Simulation summary

HSE gives SnY$_2$CaO$_6$ (R3) (under biaxial strain of +4.5% in the (10$\bar{1}$0) plane) (remark: without LO-TO splitting) a highest optical phonon frequency at Γ of 577 cm-1.

SevenNet-l3i5 (machine-learned potential) gives CuCdSr$_4$P$_2$As$_2$ (Pm) (remark: without LO-TO splitting) a highest optical phonon frequency at Γ of 342 cm-1.

PET-OMat-S (machine-learned potential) predicts that VLa$_2$CdO$_6$ (R$\bar{3}$) (in the MgLa$_2$VO$_6$ lattice) (remark: without LO-TO splitting) has a highest optical phonon frequency at Γ of 769 cm-1.

PET-OMat-S+D3(BJ) (machine-learned potential) predicts that gallium vanadate (GaVO$_4$) (F$\bar{4}$3m) (in the AlVO$_4$ lattice) (remark: without LO-TO splitting) has a highest optical phonon frequency at Γ of 1092 cm-1.

HSE predicts that SnSTe (I2$_1$2$_1$2$_1$) (-3% strain along [100], no Poisson relaxation) (remark: without LO-TO splitting) has a highest optical phonon frequency at Γ of 338 cm-1.

r²SCAN predicts that AlGaLiSc (Pmmm) (remark: without LO-TO splitting) has a highest optical phonon frequency at Γ of 408 cm-1.

HSE predicts that V2Al (I4/mmm) (remark: without LO-TO splitting) has a highest optical phonon frequency at Γ of 354 cm-1.

GGA-PBEsol gives AlGaSe$_3$ (R32) (remark: without LO-TO splitting) a highest optical phonon frequency at Γ of 308 cm-1.

GGA-PBEsol gives Cd$_4$MgTe$_5$ (I$\bar{4}$m2) (under biaxial strain of -3% in the (001) plane) (remark: without LO-TO splitting) a highest optical phonon frequency at Γ of 282 cm-1.

GGA-PBEsol predicts that fergusonite lutetium tantalate (C2/c) (-1.5% strain along [001], no Poisson relaxation) (remark: without LO-TO splitting) has a highest optical phonon frequency at Γ of 820 cm-1.

GGA-PBEsol gives KCdP (P-6m2) (remark: without LO-TO splitting) a highest optical phonon frequency at Γ of 282 cm-1.

rVV10 predicts that 2H-WTe2 (P63/mmc) (+1.6% uniaxial strain along [0001], other dimensions held) (remark: without LO-TO splitting) has a highest optical phonon frequency at Γ of 230 cm-1.

SOGGA gives ZnAgAu$_2$ (P4/mmm) (at a pressure of 6 GPa) (remark: without LO-TO splitting) a highest optical phonon frequency at Γ of 203 cm-1.

rVV10 gives La$_4$AsPBr$_4$ (C2/m) (remark: without LO-TO splitting) a highest optical phonon frequency at Γ of 256 cm-1.

GGA-PBEsol gives CdHgSe$_2$ (Cm) (remark: without LO-TO splitting) a highest optical phonon frequency at Γ of 185 cm-1.

HSE gives HfFeGa5 (P4/mmm) (-3.6% uniaxial strain along [100]) (remark: without LO-TO splitting) a highest optical phonon frequency at Γ of 335 cm-1.